Calculated properties

- L12 Pt3Mn in Pm-3m, (111) face, t_film = 6.7 Å: PET-OMat-S (machine-learned potential) surface energy per unit area 1.6 J m-2
- cubic TaC, (110) face, t_film = 15.7 Å: SevenNet-0 (machine-learned potential) surface energy per unit area 2.7 J m-2 [observed: TaC (phase not stated): mean surface energy 1.29 J/m² (1373 K)]
- MnNiAl2 in P4/mmm, (110) surface, 5.9 Å film: rev-vdW-DF2 (remark: doubtful: it includes the strain energy of another functional's geometry) surface energy per unit area 2.0 J m-2
- B1 RbF, (001) face, t_film = 14.4 Å: r2SCAN meta-GGA surface energy per unit area 0.2 J m-2
- AlNi in P213, (001) face, t_film = 9.3 Å: PW91 surface energy per unit area 1.7 J m-2
- InMo3Te3 in P63/m, (0001) face, t_film = 11.5 Å: DFT (PBEsol) (remark: doubtful: it includes the strain energy of another functional's geometry) surface energy per unit area 0.9 J m-2
- TiSi in Cmmm, (100) surface, 7.3 Å film: DFT (PBE) surface energy per unit area 1.6 J m-2
- Ga2PAs in P3m1, (11-20) surface, 5.9 Å film: PET-MAD-S 1.6 (machine-learned potential) surface energy per unit area 0.7 J m-2